{"compound": "SiOCH model surface of methylated a-SiO₂ (2.8 Si-CH₃/nm², 1.4 OH/nm²)", "system": "reaction Ru(tmm)(CO)3 → Ru(tmm)(CO)2* + CO (Ru(tmm)(CO)3 = tricarbonyl(trimethylenemethane)ruthenium) at a full inhibitor layer of tris(dimethylamino)(methyl)silane (bound by SiMe(NMe2)3 + H* → SiC5H15N2* + C2H7N; 0.7 per nm²), 1.45 nm² cell", "method": "r²SCAN+rVV10", "remark": "one patch of a glass that a learned potential made; the slab may have a lower form", "qB(reacting O, TS) from Bader charge analysis [e]": -1.67, "qB(reacting Ru, TS) from Bader charge analysis [e]": 0.85, "qB(reacting C, TS) from Bader charge analysis [e]": 1.17}
{"compound": "an O vacancy holding one H in amorphous In-Ga-Zn oxide (In:Ga:Zn = 1:1:2)", "system": "mean over 3 sites with 2 Ga + 1 Zn around the site", "method": "HSE", "remark": "a learned potential made the glass; not checked against measurements; the RPA puts such levels lower in energy; some of its traps are shallow in r2SCAN, and may ionise in a larger cell", "EC − ε(+1/-1) after any downhill hop in each charge state [eV]": -0.59}
{"compound": "Co dopant at the fcc-Cu Σ17[001](410) STGB", "system": "one solute atom per 0.79 nm²", "method": "GGA-PBEsol", "remark": "the same calculation in r2SCAN missed its lab check", "ΔE_seg for the most stable segregation site, bulk Cu substitutional reference (negative = attractive) [eV]": 0.19}
{"compound": "the reaction NbBr5* + SiI3* → NbBr4* + SiBrI3* on Si-terminated NbSi2(10-12)", "method": "RPBE//rev-vdW-DF2", "remark": "this method puts whole depositions too far uphill", "energy change of the surface reaction, each species adsorbed on its own [eV]": 0.23}
{"compound": "amorphous 4:1:1 indium-gallium-zinc oxide", "system": "In atom (bonded to 5 O and 1 H; to 6 O without the defect; 1.97 Å from the defect) at an O vacancy holding one H (charge -1; as H on metal; the missing O was bonded to 4 In; nearest metals Ga at 1.7 Å, In at 1.7 Å, In at 1.8 Å, In at 3.2 Å and Zn at 3.6 Å)", "method": "HSE06 on r²SCAN geometries", "remark": "such values missed their lab check, which had only other elements; a learned potential made the glass; it may ionize in a larger cell; metals trap two of the electrons, and in HSE06 such forms are almost never as stable as charge +1", "nuclear quadrupole interaction constant C_Q(¹¹⁵In) [MHz]": -196}
{"compound": "gaseous MoCp⁻", "system": "septet, anion of: (cyclopentadienyl)molybdenum", "method": "ωB97X-D3(BJ)", "zero-point vibrational energy [eV]": 2.234}
{"compound": "amorphous InGaZnO4", "system": "O atom (neighbours Ga at 1.81 Å (which has 4 O), Zn at 1.95 Å (4 O), In at 2.06 Å (4 O); 2.67 Å from the defect) at an O vacancy (charge +1; the missing O was bonded to 2 In and 1 Zn; nearest metals In at 1.9 Å, In at 1.9 Å, Zn at 2.9 Å, Zn at 3.4 Å and Ga at 3.6 Å)", "method": "HSE06 on r²SCAN geometries", "remark": "a learned potential made the glass; this form is never the stable one in HSE06", "spin-up minus spin-down s-electron count in the atomic PAW sphere [electrons]": 0.005, "np↑ − np↓ within the atomic PAW sphere [electrons]": 0.064}
{"compound": "Ta₂C", "space_group": "P3̄m1", "system": "silver diffusing by the vacancy mechanism, on Ta's site, paired with a vacancy of Ta", "method": "HSE06 on r²SCAN geometries", "remark": "not checked against measurements; a hybrid on so coarse a k-mesh is unreliable in a metal; activation energies built on it missed their lab check", "migration barrier within the (001) plane [eV]": 3.88}
{"compound": "hydrolysis of the Si–O bond in the SiO₂ cluster model Si(OSiH₃)₂(OH)-OSiH₃ by H2O in aqueous solution", "system": "3 further explicit waters, in pure water, associative path", "method": "ωB97M-V/C-PCM//B3LYP-D4", "remark": "this method missed its lab check", "ΔG of the product complex vs. separated reactants (25 °C) [kJ mol⁻¹]": 29.9}
{"compound": "a free-standing (101) film of 5 cation layers cut from tetragonal (P42/nmc) HfO2", "system": "indexed on a 3.6 × 3.6 × 5.2 Å cell, with 2 H2O taken up on each face per 45 Å² cell", "method": "r²SCAN+rVV10", "remark": "not checked against measurements; it may have no barrier to the lower form; only metastable", "mean bond distance from surface O to its 3 nearest-neighbor cations [angstrom]": 2.10, "mean Bader charge of 3-coordinate oxygen at the surface [e]": -1.32, "mean bond distance from surface O to its 4 nearest-neighbor cations [angstrom]": 2.20, "mean Bader charge of 4-coordinate oxygen at the surface [e]": -1.35, "mean d(M–OH) for surface OH bonded to 1 cation [angstrom]": 2.04, "net Bader charge averaged over surface OH units each bonded to 1 metal ion [e]": -0.65}
{"compound": "4-layer stack of H-MoTe2 in AbA BaB AbA BaB stacking", "system": "sites lettered from the bottom, anions in capitals", "method": "optB86b-vdW", "remark": "not checked against measurements", "VBM relative to the vacuum level above [eV]": -4.950, "EC − E_vac,top [eV]": -4.132}
{"compound": "Cd:HfO₂ in the non-polar Pbcn phase, with Cd on 3.12% of cation sites and compensating V_O on 1.56% of O sites", "system": "stress-free, one quasi-random Hf31CdO63 cell", "method": "r²SCAN+rVV10", "remark": "not checked against measurements", "ΔE relative to the polar Pca2_1 phase [meV per formula unit]": 85.4}
{"compound": "free pair of neutral palladium and tantalum atoms", "system": "lowest electronic state found, head-on collision, by centre-of-mass energy", "method": "scalar-relativistic r²SCAN", "remark": "not checked against measurements", "distance of closest approach at 300 eV [angstrom]": 0.947, "distance of closest approach at 1000 eV [angstrom]": 0.721, "distance of closest approach at 3000 eV [angstrom]": 0.531}
{"compound": "polar orthorhombic (Pca21) Hf0.5Zr0.5O2 with Ce on 6.25% of the cation sites", "system": "clamped to the polar phase's (001) plane at -2% biaxial strain, in its own lowest orientation, one quasi-random Hf15Zr15Ce2O64 cell", "method": "r²SCAN", "remark": "not checked against measurements", "ΔE vs. polar Pca21 film [meV per formula unit]": -22.7}
{"compound": "theta-Al₂O₃", "system": "silicon–vacancy defect pair (Si_Al–Va_O), in its lowest form at each charge", "method": "r²SCAN", "remark": "not checked against measurements", "relaxation volume ΔV_rel of the -1 charge state, Fermi energy at the valence band edge [Å³]": 0.1, "Ω_rel for q = -1 with EF at the conduction-band minimum [Å³]": -7.1, "rate of change of the formation energy with equibiaxial tensile strain in (001), charge -1, Fermi level at the top of the valence band [meV/%]": 6, "rate of change of formation energy with axial tensile strain, stress applied along [100] only, charge -1, electron chemical potential at the valence band maximum [meV/%]": -25}
{"compound": "β-Si₃N₄", "system": "tantalum on the silicon site, charge +1, no free-carrier scattering, 1e20 defects/cm³, 300 K, relaxation-time approximation", "method": "PBEsol (partly with r²SCAN force constants) + T-matrix and Boltzmann transport", "remark": "the same calculation in r2SCAN missed its lab check on dopants that give free carriers; the defect's scattering is probably a little low; this method makes the pure crystal's conductivity far too high", "vibrational frequency below which modes carry 50% of the phonon heat flux [THz]": 6.1, "phonon MFP Λ at κ_cum/κL = 50% [nm]": 31}